Ge2In2O5 (space group P-3m1); DFT (LDA) (remark: doubtful: the gap is so narrow that the bands may be inverted); hole conductivity effective mass (directional harmonic mean) 1.224 m_0
Ge2Ga2S5 (space group P-3m1); rev-vdW-DF2; V/N 19.3 Å3/atom
NiAuAl (space group I-4m2); MACE-MPA-0 (machine-learned potential); formation energy -0.07 eV per atom
antiperovskite Fe3ZnC, ε_biax = -0.8% in the (001) plane; DFT-PBE; density 7.591 g cm⁻³; avg. NN distance r_NN 2.037 Å; smallest first-neighbour distance of carbon 1.877 Å; maximum distance from C to its first-shell neighbors 1.901 Å; strain perpendicular to the (001) plane 0.464 %
TiVC2 (space group P4/mmm); DFT-r2SCAN (remark: doubtful: it includes the strain energy of another functional's geometry); formation energy -0.78 eV per atom
PbSnSeTe (space group P4/mmm); DFT-r2SCAN; computed E_g 0.00 eV
YSc4N5 (space group Immm), ε_biax = +3% in the (001) plane; PET-OMat-S (machine-learned potential); E(ε) − E(0) 27.50 meV/atom; mean in-plane stress σ_∥ (positive = tensile) 11.46 GPa
WSeTe (space group P63mc); optB88-vdW (remark: without LO-TO splitting); ω_max(Γ) 268 cm⁻¹
Ga4As3Sb (space group R3m), ε_biax = -2.4% in the (0001) plane; PET-OMAD-S (machine-learned potential); E(ε) − E(0) 11.72 meV/atom; mean in-plane stress σ_∥ (positive = tensile) -3.347 GPa
GeSi5C6 (space group P3m1); DFT-PBEsol; V/N 10.6 Å3/atom
BaSr2Ta3O9 (space group P4/mmm); DFT-PBEsol (remark: doubtful); near-Fermi-level density of states (DOS, window half-width ≈ 0.4 eV) 0.232 states/eV per atom
CrTaO4 (space group I41md), spins ferromagnetic; DFT-PBEsol; net spin moment 0.50 μ_B/atom
In4Se3S (space group P-6m2); optB88-vdW; formation energy -0.58 eV per atom
PtNi3Si4 (space group Pm); DFT-PBE; near-Fermi-level density of states (DOS, window half-width ≈ 0.2 eV) 0.302 states/eV per atom
SnGeSi2S8 (space group P3); DFT-PBE; formation energy -0.24 eV per atom
HfSnO4 (space group P21/m), P21/m-ordered, unlike-pair fraction 40%; DFT (LDA); formation energy -2.95 eV per atom
MgZnSSe (space group Pmm2); PBEsol+SOC; hole conductivity effective mass (directional harmonic mean) 0.412 m_0
KCdSb (space group P4/nmm), +1.5% uniaxial deformation along [110]; r2SCAN+SOC; V/N 32.5 Å3/atom
Ba2TiPbO6 (space group Amm2); MACE-MPA-0 (machine-learned potential); minimum optical phonon frequency ω_min at the Γ point (imaginary modes negative) 67.65 cm⁻¹
Cd6S5Se (space group P3m1); WC; average electron effective mass 0.10 m_0
GeGa2Te4 (space group I-4m2); DFT-PBEsol; near-Fermi-level density of states (DOS, window half-width ≈ 0.2 eV) 0.540 states/eV per atom
V7Cr2Ni6 (space group P2/m); DFT-PBE; highest spin magnetic moment among all atomic sites 0.000 μ_B
cubic SrTiO3 (space group Pm-3m); DFT-PBE; Poisson's ratio from the Hill-averaged bulk and shear moduli 0.237; longitudinal wave velocity of the polycrystalline aggregate 7.970 km s⁻¹; aggregate shear-wave velocity V_S 4.677 km s⁻¹; Debye temperature derived from elastic moduli 669.5 K; vs expt.: Poisson's ratio 0.226 (perovskite, 298 K, Hill average of single-crystal elastic constants, ultrasonic pulse), longitudinal speed of sound 8.03 km/s (perovskite, isotropic aggregate value), transverse speed of sound 4.778 km/s (perovskite, 298 K, Hill average of single-crystal elastic constants, ultrasonic pulse), Debye temperature 433 K (oxygen-deficient, n-type)
PbSnCS (space group R3m); MACE-MPA-0 (machine-learned potential) (remark: doubtful: it includes the strain energy of another functional's geometry); formation energy 0.53 eV per atom